Simulation summary

Within HSE06, Te on Se's site in gamma-InSe (R3m) (on the 3a site with 3 In neighbours at a mean 2.65 Å) is found to have an only stable charge of 0.00 e.
A substitutional La impurity at the Bi site (La_Bi) in rhombohedral dibismuth triselenide was studied in DD-RSH-CAM (remark: this method missed its lab check), where its only stable charge equals 0.00 e.
A substitutional Er impurity at the Al site (Er_Al) in monoclinic Al₇N₈Sc (Cm) (chemically ordered alloy, 2a site, 4 N neighbors, mean bond length 1.91 Å) was studied in r²SCAN with HSE06 band edges (remark: a further charge may be stable), where its only stable charge equals 0.00 e.